Relaxed structures from a DFT study of HI adsorbed on Ir(111) precovered with 2.5 Me-amd per nm²

They can include metastable forms and reference structures, such as a clean host or a free molecule. Learned potentials proposed many of the starting structures, and made any amorphous part.

A slab (C16H37IIr150N8), relaxed in rev-vdW-DF2 with the first 100 atoms held:
212
Lattice="13.643 0 0 -6.8215 11.8152 0 0 0 30" pbc="T T F"
Ir 1.364 0.788 6
Ir 4.093 0.788 6
Ir 6.821 0.788 6
Ir 9.55 0.788 6
Ir 12.279 0.788 6
Ir 0 3.151 6
Ir 2.729 3.151 6
Ir 5.457 3.151 6
Ir 8.186 3.151 6
Ir 10.914 3.151 6
Ir -1.364 5.514 6
Ir 1.364 5.514 6
Ir 4.093 5.514 6
Ir 6.822 5.514 6
Ir 9.55 5.514 6
Ir -2.729 7.877 6
Ir 0 7.877 6
Ir 2.729 7.877 6
Ir 5.457 7.877 6
Ir 8.186 7.877 6
Ir -4.093 10.24 6
Ir -1.364 10.24 6
Ir 1.364 10.24 6
Ir 4.093 10.24 6
Ir 6.822 10.24 6
Ir 0 0 8.228
Ir 2.729 0 8.228
Ir 5.457 0 8.228
Ir 8.186 0 8.228
Ir 10.914 0 8.228
Ir -1.364 2.363 8.228
Ir 1.364 2.363 8.228
Ir 4.093 2.363 8.228
Ir 6.822 2.363 8.228
Ir 9.55 2.363 8.228
Ir -2.729 4.726 8.228
Ir 0 4.726 8.228
Ir 2.729 4.726 8.228
Ir 5.457 4.726 8.228
Ir 8.186 4.726 8.228
Ir -4.093 7.089 8.228
Ir -1.364 7.089 8.228
Ir 1.364 7.089 8.228
Ir 4.093 7.089 8.228
Ir 6.821 7.089 8.228
Ir -5.457 9.452 8.228
Ir -2.729 9.452 8.228
Ir 0 9.452 8.228
Ir 2.729 9.452 8.228
Ir 5.457 9.452 8.228
Ir 0 1.575 10.456
Ir 2.729 1.575 10.456
Ir 5.457 1.575 10.456
Ir 8.186 1.575 10.456
Ir 10.914 1.575 10.456
Ir -1.364 3.938 10.456
Ir 1.364 3.938 10.456
Ir 4.093 3.938 10.456
Ir 6.822 3.938 10.456
Ir 9.55 3.938 10.456
Ir -2.729 6.301 10.456
Ir 0 6.301 10.456
Ir 2.729 6.301 10.456
Ir 5.457 6.301 10.456
Ir 8.186 6.301 10.456
Ir -4.093 8.665 10.456
Ir -1.364 8.665 10.456
Ir 1.364 8.665 10.456
Ir 4.093 8.665 10.456
Ir 6.821 8.665 10.456
Ir -5.457 11.027 10.456
Ir -2.729 11.027 10.456
Ir 0 11.027 10.456
Ir 2.729 11.027 10.456
Ir 5.457 11.027 10.456
Ir 1.364 0.788 12.684
Ir 4.093 0.788 12.684
Ir 6.821 0.788 12.684
Ir 9.55 0.788 12.684
Ir 12.279 0.788 12.684
Ir 0 3.151 12.684
Ir 2.729 3.151 12.684
Ir 5.457 3.151 12.684
Ir 8.186 3.151 12.684
Ir 10.914 3.151 12.684
Ir -1.364 5.514 12.684
Ir 1.364 5.514 12.684
Ir 4.093 5.514 12.684
Ir 6.822 5.514 12.684
Ir 9.55 5.514 12.684
Ir -2.729 7.877 12.684
Ir 0 7.877 12.684
Ir 2.729 7.877 12.684
Ir 5.457 7.877 12.684
Ir 8.186 7.877 12.684
Ir -4.093 10.24 12.684
Ir -1.364 10.24 12.684
Ir 1.364 10.24 12.684
Ir 4.093 10.24 12.684
Ir 6.822 10.24 12.684
Ir 0.003 0.002 14.923
Ir -1.35 2.353 14.915
Ir 1.355 2.353 14.914
Ir 4.097 2.381 14.912
Ir 6.827 2.362 14.884
Ir 9.56 2.381 14.915
Ir 0.004 4.727 14.877
Ir 2.749 4.716 14.911
Ir 5.462 4.73 14.908
Ir 8.204 4.718 14.916
Ir 10.914 4.724 14.908
Ir -4.079 7.079 14.913
Ir -1.376 7.076 14.916
Ir 1.363 7.107 14.915
Ir 4.111 7.08 14.921
Ir 6.812 7.078 14.914
Ir 0.002 9.448 14.91
Ir 2.707 9.44 14.917
Ir -5.458 9.467 14.908
Ir -2.729 9.455 14.883
Ir 5.458 9.452 14.881
Ir -4.104 11.807 14.914
Ir -1.351 11.804 14.918
Ir 1.35 11.801 14.915
Ir 4.09 11.813 14.889
Ir 2.765 1.579 17.049
Ir 5.467 1.584 17.062
Ir 8.187 1.573 17.062
Ir 10.918 1.564 17.066
Ir -1.332 3.937 17.05
Ir 6.839 3.914 17.055
Ir 1.354 3.956 17.063
Ir 0.002 6.28 17.069
Ir 2.698 6.303 17.05
Ir 8.168 6.319 17.056
Ir -4.093 8.666 17.058
Ir -1.399 8.662 17.05
Ir 4.101 8.676 17.062
Ir 6.813 8.676 17.057
Ir -2.727 11.019 17.069
Ir 5.426 11.006 17.076
Ir 2.76 11.053 17.075
Ir 0.015 1.576 17.19
Ir 4.095 3.945 17.201
Ir 9.544 3.944 17.196
Ir -2.742 6.301 17.2
Ir 5.45 6.307 17.196
Ir 1.364 8.668 17.189
Ir -5.449 11.041 17.202
Ir 0.001 11.025 17.201
N 0.148 1.448 19.242
N 9.65 4.101 19.25
N 5.42 6.115 19.246
N 1.249 8.789 19.238
N 4.193 4.121 19.25
N -2.804 6.12 19.25
N 0.089 10.823 19.252
N -5.532 11.219 19.251
H 2.728 2.647 19.442
H 8.222 2.589 19.435
H -1.247 2.989 19.429
H 2.696 7.289 19.415
H -2.083 8.072 19.442
H -4.887 9.241 19.448
H 6.231 0.971 19.452
H 6.13 8.07 19.461
C 0.812 0.48 19.886
C 4.912 5.055 19.885
C 10.336 5.056 19.889
C 0.582 9.751 19.885
C -0.457 2.518 20.034
C 9.004 3.06 20.05
C 6.12 7.13 20.032
C -2.148 7.154 20.046
C 1.897 7.74 20.024
C 6.297 0.057 20.061
C 3.52 3.103 20.055
C -4.924 10.16 20.053
H 7.175 6.844 20.213
H 9.713 2.263 20.342
H 0.274 3.309 20.288
H -1.115 6.862 20.315
H 1.191 6.927 20.284
H -3.881 10.406 20.337
I 4.145 10.978 20.301
H 4.208 2.292 20.359
H -1.559 11.607 20.358
H 2.361 8.142 20.938
H 6.893 0.283 20.961
H -0.923 2.128 20.954
H 3.05 3.538 20.954
H 8.521 3.476 20.951
H 5.617 7.329 20.992
H -2.713 7.389 20.965
H -5.513 9.949 20.962
C 1.056 0.617 21.374
C 5.185 4.893 21.366
C 10.578 4.918 21.378
C 0.356 9.618 21.376
H -2.085 5.329 21.648
H 6.181 5.278 21.615
H 2.015 0.165 21.651
H 1.083 1.67 21.672
H 5.151 3.838 21.657
H 10.56 3.866 21.683
H 0.363 8.567 21.683
H -0.613 10.045 21.659
H 1.139 10.145 21.948
H 0.264 0.118 21.957
H 4.452 5.439 21.983
H 9.816 5.455 21.969
H 4.164 10.952 21.988

A slab (C16H37IIr150N8), relaxed in rev-vdW-DF2 with the first 100 atoms held:
212
Lattice="13.643 0 0 -6.8215 11.8152 0 0 0 30" pbc="T T F"
Ir 1.364 0.788 6
Ir 4.093 0.788 6
Ir 6.821 0.788 6
Ir 9.55 0.788 6
Ir 12.279 0.788 6
Ir 0 3.151 6
Ir 2.729 3.151 6
Ir 5.457 3.151 6
Ir 8.186 3.151 6
Ir 10.914 3.151 6
Ir -1.364 5.514 6
Ir 1.364 5.514 6
Ir 4.093 5.514 6
Ir 6.822 5.514 6
Ir 9.55 5.514 6
Ir -2.729 7.877 6
Ir 0 7.877 6
Ir 2.729 7.877 6
Ir 5.457 7.877 6
Ir 8.186 7.877 6
Ir -4.093 10.24 6
Ir -1.364 10.24 6
Ir 1.364 10.24 6
Ir 4.093 10.24 6
Ir 6.822 10.24 6
Ir 0 0 8.228
Ir 2.729 0 8.228
Ir 5.457 0 8.228
Ir 8.186 0 8.228
Ir 10.914 0 8.228
Ir -1.364 2.363 8.228
Ir 1.364 2.363 8.228
Ir 4.093 2.363 8.228
Ir 6.822 2.363 8.228
Ir 9.55 2.363 8.228
Ir -2.729 4.726 8.228
Ir 0 4.726 8.228
Ir 2.729 4.726 8.228
Ir 5.457 4.726 8.228
Ir 8.186 4.726 8.228
Ir -4.093 7.089 8.228
Ir -1.364 7.089 8.228
Ir 1.364 7.089 8.228
Ir 4.093 7.089 8.228
Ir 6.821 7.089 8.228
Ir -5.457 9.452 8.228
Ir -2.729 9.452 8.228
Ir 0 9.452 8.228
Ir 2.729 9.452 8.228
Ir 5.457 9.452 8.228
Ir 0 1.575 10.456
Ir 2.729 1.575 10.456
Ir 5.457 1.575 10.456
Ir 8.186 1.575 10.456
Ir 10.914 1.575 10.456
Ir -1.364 3.938 10.456
Ir 1.364 3.938 10.456
Ir 4.093 3.938 10.456
Ir 6.822 3.938 10.456
Ir 9.55 3.938 10.456
Ir -2.729 6.301 10.456
Ir 0 6.301 10.456
Ir 2.729 6.301 10.456
Ir 5.457 6.301 10.456
Ir 8.186 6.301 10.456
Ir -4.093 8.665 10.456
Ir -1.364 8.665 10.456
Ir 1.364 8.665 10.456
Ir 4.093 8.665 10.456
Ir 6.821 8.665 10.456
Ir -5.457 11.027 10.456
Ir -2.729 11.027 10.456
Ir 0 11.027 10.456
Ir 2.729 11.027 10.456
Ir 5.457 11.027 10.456
Ir 1.364 0.788 12.684
Ir 4.093 0.788 12.684
Ir 6.821 0.788 12.684
Ir 9.55 0.788 12.684
Ir 12.279 0.788 12.684
Ir 0 3.151 12.684
Ir 2.729 3.151 12.684
Ir 5.457 3.151 12.684
Ir 8.186 3.151 12.684
Ir 10.914 3.151 12.684
Ir -1.364 5.514 12.684
Ir 1.364 5.514 12.684
Ir 4.093 5.514 12.684
Ir 6.822 5.514 12.684
Ir 9.55 5.514 12.684
Ir -2.729 7.877 12.684
Ir 0 7.877 12.684
Ir 2.729 7.877 12.684
Ir 5.457 7.877 12.684
Ir 8.186 7.877 12.684
Ir -4.093 10.24 12.684
Ir -1.364 10.24 12.684
Ir 1.364 10.24 12.684
Ir 4.093 10.24 12.684
Ir 6.822 10.24 12.684
Ir -0.002 0.016 14.912
Ir 2.731 0 14.887
Ir 5.461 0.018 14.916
Ir 8.181 0.018 14.917
Ir -1.365 2.364 14.91
Ir 1.35 2.356 14.912
Ir 4.109 2.357 14.917
Ir 6.824 2.362 14.907
Ir 9.534 2.356 14.916
Ir -2.715 4.714 14.917
Ir -0.011 4.712 14.915
Ir 2.73 4.741 14.915
Ir 5.459 4.725 14.88
Ir 8.195 4.743 14.913
Ir -1.362 7.089 14.88
Ir 1.387 7.076 14.913
Ir 4.096 7.091 14.907
Ir 6.84 7.083 14.914
Ir 9.549 7.088 14.907
Ir -5.443 9.443 14.914
Ir -2.741 9.438 14.917
Ir 2.746 9.437 14.918
Ir 5.447 9.44 14.913
Ir 0.003 9.456 14.887
Ir 4.091 11.81 14.884
Ir 2.727 1.571 17.059
Ir 10.894 1.551 17.052
Ir 1.397 3.939 17.053
Ir 4.105 3.946 17.067
Ir 9.554 3.938 17.065
Ir 6.817 3.964 17.051
Ir -2.7 6.297 17.051
Ir -0.011 6.316 17.058
Ir 5.474 6.279 17.053
Ir -1.355 8.652 17.075
Ir 1.325 8.678 17.071
Ir 6.805 8.686 17.056
Ir -5.456 11.03 17.058
Ir -2.734 11.032 17.061
Ir -0.013 10.984 17.071
Ir 2.731 11.028 17.063
Ir 5.449 11.036 17.061
Ir 0.003 1.583 17.208
Ir 5.457 1.574 17.201
Ir 8.18 1.568 17.196
Ir -1.359 3.94 17.194
Ir 2.727 6.305 17.195
Ir 8.181 6.312 17.196
Ir -4.106 8.669 17.201
Ir 4.082 8.666 17.195
N 8.007 1.589 19.246
N 2.827 6.465 19.24
N 8.272 6.467 19.25
N 4.068 8.45 19.239
N 5.664 1.585 19.252
N -0.119 1.746 19.262
N -1.251 3.798 19.25
N -4.185 8.488 19.251
H 1.138 0.084 19.426
H 3.612 1.236 19.429
H 10.053 1.192 19.409
H 6.878 4.918 19.423
H 1.346 5.005 19.435
H -1.875 5.789 19.415
H -3.437 10.432 19.422
H 4.763 10.405 19.453
C 6.837 1.672 19.891
C -0.754 2.737 19.899
C 3.552 7.392 19.876
C 8.941 7.434 19.891
C 9.23 1.554 20.045
C -1.818 4.888 20.044
C 7.625 5.428 20.049
C 2.145 5.453 20.044
C 4.743 9.471 20.035
C 0.486 0.689 20.073
C 4.446 1.576 20.059
C -3.576 9.546 20.059
H 5.795 9.194 20.244
H 2.83 4.635 20.34
I 0.569 9.655 20.3
H 4.186 2.59 20.419
H 9.513 2.562 20.404
H 8.349 4.661 20.386
H 10.795 4.655 20.378
H -2.578 9.257 20.432
H 13.37 0.008 20.499
H 4.53 0.891 20.92
H 9.139 0.866 20.902
H 1.102 1.103 20.891
H -1.195 5.131 20.921
H 7.103 5.846 20.926
H 1.682 5.894 20.943
H -4.221 9.833 20.908
H 4.212 9.672 20.98
C 6.834 1.885 21.389
C -0.921 2.649 21.401
C 3.82 7.226 21.356
C 9.132 7.329 21.39
H 3.806 6.167 21.637
H 4.805 7.629 21.617
H 12.64 1.606 21.725
H 7.744 2.397 21.718
H 5.976 2.496 21.694
H -1.824 3.174 21.73
H 9.12 6.285 21.719
H -3.551 7.766 21.688
H 6.773 0.924 21.927
H -0.061 3.096 21.93
H 8.338 7.864 21.939
H 3.066 7.752 21.965
H 0.65 9.659 21.985

A slab (C16H37IIr150N8), relaxed in rev-vdW-DF2 with the first 100 atoms held:
212
Lattice="13.643 0 0 -6.8215 11.8152 0 0 0 30" pbc="T T F"
Ir 1.364 0.788 6
Ir 4.093 0.788 6
Ir 6.821 0.788 6
Ir 9.55 0.788 6
Ir 12.279 0.788 6
Ir 0 3.151 6
Ir 2.729 3.151 6
Ir 5.457 3.151 6
Ir 8.186 3.151 6
Ir 10.914 3.151 6
Ir -1.364 5.514 6
Ir 1.364 5.514 6
Ir 4.093 5.514 6
Ir 6.822 5.514 6
Ir 9.55 5.514 6
Ir -2.729 7.877 6
Ir 0 7.877 6
Ir 2.729 7.877 6
Ir 5.457 7.877 6
Ir 8.186 7.877 6
Ir -4.093 10.24 6
Ir -1.364 10.24 6
Ir 1.364 10.24 6
Ir 4.093 10.24 6
Ir 6.822 10.24 6
Ir 0 0 8.228
Ir 2.729 0 8.228
Ir 5.457 0 8.228
Ir 8.186 0 8.228
Ir 10.914 0 8.228
Ir -1.364 2.363 8.228
Ir 1.364 2.363 8.228
Ir 4.093 2.363 8.228
Ir 6.822 2.363 8.228
Ir 9.55 2.363 8.228
Ir -2.729 4.726 8.228
Ir 0 4.726 8.228
Ir 2.729 4.726 8.228
Ir 5.457 4.726 8.228
Ir 8.186 4.726 8.228
Ir -4.093 7.089 8.228
Ir -1.364 7.089 8.228
Ir 1.364 7.089 8.228
Ir 4.093 7.089 8.228
Ir 6.821 7.089 8.228
Ir -5.457 9.452 8.228
Ir -2.729 9.452 8.228
Ir 0 9.452 8.228
Ir 2.729 9.452 8.228
Ir 5.457 9.452 8.228
Ir 0 1.575 10.456
Ir 2.729 1.575 10.456
Ir 5.457 1.575 10.456
Ir 8.186 1.575 10.456
Ir 10.914 1.575 10.456
Ir -1.364 3.938 10.456
Ir 1.364 3.938 10.456
Ir 4.093 3.938 10.456
Ir 6.822 3.938 10.456
Ir 9.55 3.938 10.456
Ir -2.729 6.301 10.456
Ir 0 6.301 10.456
Ir 2.729 6.301 10.456
Ir 5.457 6.301 10.456
Ir 8.186 6.301 10.456
Ir -4.093 8.665 10.456
Ir -1.364 8.665 10.456
Ir 1.364 8.665 10.456
Ir 4.093 8.665 10.456
Ir 6.821 8.665 10.456
Ir -5.457 11.027 10.456
Ir -2.729 11.027 10.456
Ir 0 11.027 10.456
Ir 2.729 11.027 10.456
Ir 5.457 11.027 10.456
Ir 1.364 0.788 12.684
Ir 4.093 0.788 12.684
Ir 6.821 0.788 12.684
Ir 9.55 0.788 12.684
Ir 12.279 0.788 12.684
Ir 0 3.151 12.684
Ir 2.729 3.151 12.684
Ir 5.457 3.151 12.684
Ir 8.186 3.151 12.684
Ir 10.914 3.151 12.684
Ir -1.364 5.514 12.684
Ir 1.364 5.514 12.684
Ir 4.093 5.514 12.684
Ir 6.822 5.514 12.684
Ir 9.55 5.514 12.684
Ir -2.729 7.877 12.684
Ir 0 7.877 12.684
Ir 2.729 7.877 12.684
Ir 5.457 7.877 12.684
Ir 8.186 7.877 12.684
Ir -4.093 10.24 12.684
Ir -1.364 10.24 12.684
Ir 1.364 10.24 12.684
Ir 4.093 10.24 12.684
Ir 6.822 10.24 12.684
Ir 5.462 0.025 14.913
Ir 8.186 0.023 14.918
Ir -1.346 2.35 14.909
Ir 1.35 2.353 14.908
Ir 4.108 2.355 14.908
Ir 6.826 2.366 14.911
Ir 9.534 2.358 14.913
Ir -2.726 4.723 14.881
Ir 0.006 4.738 14.916
Ir 2.727 4.74 14.912
Ir 5.458 4.724 14.877
Ir 8.188 4.746 14.917
Ir -1.346 7.082 14.917
Ir 1.362 7.086 14.918
Ir 4.074 7.08 14.915
Ir 6.82 7.095 14.909
Ir 9.531 7.083 14.912
Ir -2.73 9.447 14.882
Ir 5.474 9.439 14.917
Ir 0.002 9.455 14.89
Ir 2.727 9.452 14.876
Ir -6.816 11.808 14.925
Ir -4.102 11.8 14.912
Ir 4.093 11.812 14.885
Ir 8.168 9.457 14.955
Ir 2.752 1.597 17.042
Ir 5.432 6.272 17.047
Ir 10.917 1.573 17.057
Ir -1.385 3.934 17.056
Ir 1.37 3.904 17.058
Ir 4.101 3.941 17.063
Ir 9.567 3.941 17.061
Ir 6.811 3.976 17.056
Ir -2.733 6.295 17.058
Ir -4.045 8.668 17.059
Ir -1.367 8.674 17.073
Ir 1.37 8.7 17.072
Ir 4.061 8.674 17.063
Ir -2.704 11.011 17.06
Ir -0.004 10.992 17.073
Ir 2.742 11.016 17.069
Ir 5.408 11.02 17.061
Ir 0.013 1.561 17.199
Ir 5.472 1.579 17.191
Ir 8.191 1.573 17.19
Ir -0.007 6.287 17.19
Ir 2.71 6.289 17.203
Ir 8.182 6.314 17.2
Ir 6.804 8.655 17.186
Ir -5.429 11.049 17.19
N 5.673 1.647 19.238
N 8.014 1.627 19.24
N 0.157 6.231 19.244
N 6.732 8.432 19.236
N -5.351 11.28 19.243
N 0.145 1.393 19.254
N 2.501 6.254 19.253
N 8.036 6.488 19.255
H 10.034 1.125 19.427
H 3.626 1.304 19.431
H -1.914 5.97 19.357
H 4.58 6.072 19.405
H -4.431 9.409 19.433
H 5.855 10.324 19.416
H -1.315 2.872 19.467
H 9.459 4.977 19.47
C 0.928 0.508 19.883
C 6.845 1.747 19.878
C 1.325 6.263 19.896
C 7.265 7.387 19.881
C 9.235 1.565 20.042
C 4.451 1.714 20.032
C -1.075 6.193 20.033
C 5.926 9.389 19.992
C -4.513 10.349 19.999
C -0.487 2.443 20.05
C 8.65 5.434 20.057
C 3.712 6.207 20.068
H 4.89 9.028 20.134
H -3.484 10.733 20.131
H 4.181 2.76 20.28
H 0.22 3.267 20.27
H 7.924 4.632 20.291
I 0.412 9.902 20.294
H 9.575 2.571 20.354
H -1.281 7.171 20.504
H 3.857 7.147 20.631
H -1.049 5.405 20.805
H 3.698 5.361 20.78
H 9.107 0.924 20.929
H 4.534 1.123 20.96
H -0.901 2.051 20.995
H 9.082 5.824 20.995
H 6.372 9.628 20.972
H -4.946 10.112 20.986
C 1.219 0.716 21.355
C 6.836 2.027 21.365
C 1.331 6.283 21.408
C 6.984 7.194 21.357
H 2.175 0.266 21.639
H 1.271 1.786 21.589
H 6.017 2.71 21.622
H 6.901 6.126 21.595
H 7.774 2.489 21.688
H 6.048 7.675 21.651
H 1.475 5.265 21.812
H 0.396 6.68 21.81
H 2.147 6.909 21.788
H 6.697 1.099 21.946
H 0.434 0.274 21.991
H 7.792 7.611 21.981
H 0.418 9.964 21.978

A slab (C16H37IIr150N8), relaxed in rev-vdW-DF2 with the first 100 atoms held:
212
Lattice="13.643 0 0 -6.8215 11.8152 0 0 0 30" pbc="T T F"
Ir 1.364 0.788 6
Ir 4.093 0.788 6
Ir 6.821 0.788 6
Ir 9.55 0.788 6
Ir 12.279 0.788 6
Ir 0 3.151 6
Ir 2.729 3.151 6
Ir 5.457 3.151 6
Ir 8.186 3.151 6
Ir 10.914 3.151 6
Ir -1.364 5.514 6
Ir 1.364 5.514 6
Ir 4.093 5.514 6
Ir 6.822 5.514 6
Ir 9.55 5.514 6
Ir -2.729 7.877 6
Ir 0 7.877 6
Ir 2.729 7.877 6
Ir 5.457 7.877 6
Ir 8.186 7.877 6
Ir -4.093 10.24 6
Ir -1.364 10.24 6
Ir 1.364 10.24 6
Ir 4.093 10.24 6
Ir 6.822 10.24 6
Ir 0 0 8.228
Ir 2.729 0 8.228
Ir 5.457 0 8.228
Ir 8.186 0 8.228
Ir 10.914 0 8.228
Ir -1.364 2.363 8.228
Ir 1.364 2.363 8.228
Ir 4.093 2.363 8.228
Ir 6.822 2.363 8.228
Ir 9.55 2.363 8.228
Ir -2.729 4.726 8.228
Ir 0 4.726 8.228
Ir 2.729 4.726 8.228
Ir 5.457 4.726 8.228
Ir 8.186 4.726 8.228
Ir -4.093 7.089 8.228
Ir -1.364 7.089 8.228
Ir 1.364 7.089 8.228
Ir 4.093 7.089 8.228
Ir 6.821 7.089 8.228
Ir -5.457 9.452 8.228
Ir -2.729 9.452 8.228
Ir 0 9.452 8.228
Ir 2.729 9.452 8.228
Ir 5.457 9.452 8.228
Ir 0 1.575 10.456
Ir 2.729 1.575 10.456
Ir 5.457 1.575 10.456
Ir 8.186 1.575 10.456
Ir 10.914 1.575 10.456
Ir -1.364 3.938 10.456
Ir 1.364 3.938 10.456
Ir 4.093 3.938 10.456
Ir 6.822 3.938 10.456
Ir 9.55 3.938 10.456
Ir -2.729 6.301 10.456
Ir 0 6.301 10.456
Ir 2.729 6.301 10.456
Ir 5.457 6.301 10.456
Ir 8.186 6.301 10.456
Ir -4.093 8.665 10.456
Ir -1.364 8.665 10.456
Ir 1.364 8.665 10.456
Ir 4.093 8.665 10.456
Ir 6.821 8.665 10.456
Ir -5.457 11.027 10.456
Ir -2.729 11.027 10.456
Ir 0 11.027 10.456
Ir 2.729 11.027 10.456
Ir 5.457 11.027 10.456
Ir 1.364 0.788 12.684
Ir 4.093 0.788 12.684
Ir 6.821 0.788 12.684
Ir 9.55 0.788 12.684
Ir 12.279 0.788 12.684
Ir 0 3.151 12.684
Ir 2.729 3.151 12.684
Ir 5.457 3.151 12.684
Ir 8.186 3.151 12.684
Ir 10.914 3.151 12.684
Ir -1.364 5.514 12.684
Ir 1.364 5.514 12.684
Ir 4.093 5.514 12.684
Ir 6.822 5.514 12.684
Ir 9.55 5.514 12.684
Ir -2.729 7.877 12.684
Ir 0 7.877 12.684
Ir 2.729 7.877 12.684
Ir 5.457 7.877 12.684
Ir 8.186 7.877 12.684
Ir -4.093 10.24 12.684
Ir -1.364 10.24 12.684
Ir 1.364 10.24 12.684
Ir 4.093 10.24 12.684
Ir 6.822 10.24 12.684
Ir 5.458 0.002 14.894
Ir 10.92 0.021 14.916
Ir 1.367 2.359 14.875
Ir 4.095 2.381 14.911
Ir 6.823 2.388 14.91
Ir 9.569 2.358 14.916
Ir 12.276 2.359 14.906
Ir -2.713 4.717 14.909
Ir -0.013 4.714 14.914
Ir 2.73 4.728 14.915
Ir 8.172 4.719 14.904
Ir -4.092 7.108 14.903
Ir -1.358 7.089 14.878
Ir 1.387 7.073 14.915
Ir 6.81 7.078 14.905
Ir -2.74 9.443 14.918
Ir 2.732 9.446 14.881
Ir 5.458 9.447 14.877
Ir -5.453 9.45 14.906
Ir -0.002 9.457 14.894
Ir -6.811 11.802 14.915
Ir -4.105 11.801 14.909
Ir 1.355 11.811 14.904
Ir 5.441 4.718 14.967
Ir 4.097 7.061 14.958
Ir 0.022 1.566 17.048
Ir 9.539 3.965 17.05
Ir 8.227 6.324 17.043
Ir 6.799 8.673 17.046
Ir 2.715 1.571 17.055
Ir 5.459 1.572 17.056
Ir 8.18 1.573 17.053
Ir 1.328 3.902 17.052
Ir -2.715 6.309 17.053
Ir -0.01 6.319 17.056
Ir -1.352 8.649 17.073
Ir 1.369 8.67 17.057
Ir 4.089 8.699 17.067
Ir 0.014 11.04 17.145
Ir 2.735 11.007 17.064
Ir 5.45 11.009 17.067
Ir -2.71 11.055 17.054
Ir 10.903 1.574 17.19
Ir -1.381 3.935 17.2
Ir 4.036 3.919 17.195
Ir 6.842 3.953 17.188
Ir 2.714 6.298 17.191
Ir 5.514 6.326 17.192
Ir -4.078 8.68 17.196
Ir -5.453 11.025 17.192
N 11.002 1.713 19.247
N 3.763 3.996 19.239
N 6.891 4.173 19.238
N 2.711 6.089 19.247
N 5.84 6.265 19.24
N -5.351 10.861 19.249
N -1.463 3.737 19.251
N -4.192 8.825 19.25
H 9.592 0.183 19.425
H 0.74 0.996 19.424
H 4.927 2.271 19.441
H -0.765 5.692 19.449
H -2.834 7.247 19.413
H 7.523 2.196 19.466
H 4.691 7.998 19.456
H 2.184 8.101 19.454
I -0.514 10.583 19.827
C 11.685 2.669 19.888
C 3.117 4.979 19.876
C 6.529 5.301 19.861
C -4.841 9.804 19.892
C 0.835 0.092 20.044
C 10.37 0.661 20.04
C 4.159 2.819 20.007
C 7.591 3.15 20.012
C -0.813 4.771 20.049
C 2.117 7.169 20.035
C 5.474 7.456 20.003
C -3.567 7.769 20.045
H 3.309 2.122 20.147
H 8.668 3.385 20.117
H 6.33 8.153 20.106
H 1.044 6.993 20.235
H 0.226 4.489 20.302
H 4.266 11.682 20.32
H 9.339 7.014 20.378
H 6.635 11.613 20.356
H 1.429 0.353 20.937
H -3.029 8.172 20.92
H 0.363 11.579 20.89
H 9.89 1.06 20.95
H 7.143 3.006 21.01
H 4.581 3.083 20.991
H -1.37 4.995 20.976
H 5.082 7.204 21.003
H 2.644 7.33 20.989
C 6.953 5.491 21.304
C 11.927 2.532 21.378
C 2.817 4.805 21.352
C -5.015 9.712 21.394
H 7.949 5.062 21.467
H -0.734 2.94 21.646
H 2.525 3.768 21.562
H 6.998 6.551 21.572
H 11.904 1.482 21.686
H 2.002 5.456 21.678
H -4.984 8.673 21.735
H 7.665 10.137 21.701
H -4.22 10.264 21.924
H 11.168 3.074 21.969
H 3.699 5.031 21.976
H 6.261 4.995 22.006
